DFT results

Task: estimate the r2SCAN ΔSCF result for an O atom (bonded to 1 Al at 1.75 Å and 1 Ta at 1.86 Å with an angle of 132°; 3.4 Å from the defect's centre; 2.0 Å into the amorphous Al2O3 from the electrode's outer plane) at an O vacancy (2.0 Å into the amorphous Al2O3 from the electrode's outer plane) in a stack of TaN(001)/a-Al2O3/TaN(001) stack with 4.8 extra O atoms per nm² (remark: atoms' shifts narrowly missed their lab check; one small model of the interface; the stack has a lower, rebuilt form; a lower structure may be missing).
Answer: XPS binding-energy shift of O 1s from the same atom's defect-free value 0.49 eV